DFT results

A surface Ga atom (bonded to 3 N, and to W of the adsorbate; 0.1 Å above the adsorbate-free surface's top heavy atom) beside reacted W(CO)6 (split into C6O5W (on Ga and N) and O (on Ga)) on bare GaN(10$\bar{1}$0) surface (θ = 1.01 nm⁻²) was studied in r²SCAN on r²SCAN+rVV10 geometries (remark: other products may be lower), where its net Bader charge of the gallium atom in the ground state equals 1.44 e and its Ga Bader charge (core-hole state, incl. hole charge) equals 1.55 e.